HSE06 hybrid DFT gives Ti$_{4}$Co$_{7}$Ni in P2/m (remark: doubtful: the cell and its end members may not have kept one structure) a ΔH$_{mix}$ relative to TiCo$_{2}$ (Fd$\bar{3}$m) and TiNi$_{2}$ (Fd$\bar{3}$m) of 0.051 meV/atom. PET-MAD-S 1.6 (machine-learned potential) gives Hg2Tl4Cl3F in C222 a max. Γ phonon freq. (computed cell) of 193.8 1/cm. PET-OMat-S (machine-learned potential) predicts that Ta$_{5}$Mo in Cmmm has an average volume per atom of 17.8 Å³ per atom. PET-OMAD-S (machine-learned potential) gives Heusler alloy TiRu$_{2}$Ge an isotropic shear modulus μ (Hill approximation) of 126.7 GPa, a Young's modulus E in the Hill approximation of 320.5 GPa, a second-order elastic constant C$_{11}$ of 408.3 GPa, a second-order elastic constant C$_{12}$ of 135.9 GPa, a second-order elastic constant C$_{44}$ of 120.8 GPa and an isotropic Poisson ratio (VRH) of 0.264. DFT (PBEsol) gives Ba$_{2}$Zn$_{2}$AsSbF$_{2}$ in P4mm (-1% uniaxial strain along [100]) (remark: doubtful: the smearing may have much effect on the result) a frequency of the lowest Γ-point optical mode (negative values denote imaginary frequencies) of 46.11 1/cm. r2SCAN meta-GGA predicts that CsRbGeBr$_{4}$ in I4mm (+2% biaxial strain in the (110) plane, other dimensions held) (remark: without LO-TO splitting) has a maximum zone-center phonon frequency (no LO-TO splitting) of 129 1/cm. PET-OMat-S (machine-learned potential) predicts that ZnCdInPN4 in Pc has an enthalpy of formation of -0.21 eV/atom. PET-OMat-S+D3(BJ) (machine-learned potential) predicts that rutile GeO2 in P42/mnm has a frequency of the lowest Γ-point optical mode (negative values denote imaginary frequencies) of 115.3 1/cm.